DFT results

With HSE06@PBE, we obtain for BaSrZr2O6 (Amm2, #38) a computed minimum vertical band gap of 5.465 eV.
With HSE06+D3, we obtain for Sb4As2TeS3 (Cm, #8) (+1.6% uniaxial strain along [010]) a computed minimum vertical band gap of 0.646 eV, a strain energy E_s of 1.340 meV per atom and a uniaxial stress (+ tensile, − compressive) of 1.066 GPa.